First-principles data

interstitial H atom close to the interface of HfO2/SiO2 with Si0.75Ge0.25(001) pseudomorphically strained to Si, 0.7 Å into the amorphous SiO2 from interface 4, the lower (001) face of Si0.75Ge0.25 against SiO2, bonded to 1 O at charge +1, bonded to 1 Si at charge -1 / TASK (remark: one site in one model; shallow levels aren't counted; its depth differs with its charge) / charge state with the lowest formation energy at every Fermi level in the Si0.75Ge0.25 gap -1 e
Si dangling bond (backed by three Si) with As in place of the Si near the interface of SiO2 on Si0.75Ge0.25(001) strained to Si, 0.8 Å from interface 2 on the Si0.75Ge0.25 side / HISS (remark: one site in one model; shallow levels aren't counted) / charge state with the lowest formation energy at every Fermi level in the Si0.75Ge0.25 gap 0.00 e